DFT results

crystal & space group & system & functional & remark & result \\
\hline
IrCo$_{3}$Ni$_{4}$ & C2/m, monoclinic & neutral cobalt-on-iridium antisite (CoIr), 32-atom host supercell & LDA & - & D(E) averaged from about 0.4 eV below to about 0.4 eV above E$_{F}$ 1.309 states/eV per atom; spin polarization around the Fermi energy -48.88 %; total spin moment per cell 32.12 μB; max. atomic spin moment m$_{s}$ 1.635 μB \\
TiMo3Al12 & Cm & W substituting for Mo (site 1 of 3), 1 in 6 & optB88-vdW & doubtful: the average over energy may be far from the value at the Fermi level itself, and can even change the other way & D(E) averaged from about 0.4 eV below to about 0.4 eV above E$_{F}$ 0.386 states/eV per atom \\
CaTi$_{2}$O$_{4}$ & Cmcm, orthorhombic & phosphorus incorporated on the titanium sublattice (PTi), 25% P-doped & PBEsol+U & - & D(E) averaged from about 0.4 eV below to about 0.4 eV above E$_{F}$ 0.221 states/eV per atom \\
ZrTi$_{2}$MoN$_{2}$ & P2/m, monoclinic & boron incorporated on the nitrogen sublattice (BN) (next to 4 Ti and 2 Zr), 1 of 8 replaced & r2SCAN & - & D(E) averaged from about 0.4 eV below to about 0.4 eV above E$_{F}$ 0.574 states/eV per atom \\